Compound  Symmetry  System  Functional  Result
CoAg  R-3m  (10-10) facet, 6.2 Å thin film  BLYP  mean density of states in a window of roughly ±0.2 eV centred on E_F 1.128 states/eV per atom; spin polarization near E_F -75.17 %; maximum local spin moment 1.825 μB
Sc2Pt3Si2  Pbam  (010) facet, 4.3 Å thin film  r²SCAN  mean density of states in a window of roughly ±0.2 eV centred on E_F 0.591 states/eV per atom
NbReSi4  C2/m  (100) facet, 11.9 Å thin film  GGA-PBE  mean density of states in a window of roughly ±0.2 eV centred on E_F 0.480 states/eV per atom
BiSbTe4  C2/m  (010) facet, 6.9 Å thin film  GGA-PBEsol  mean density of states in a window of roughly ±0.2 eV centred on E_F 0.571 states/eV per atom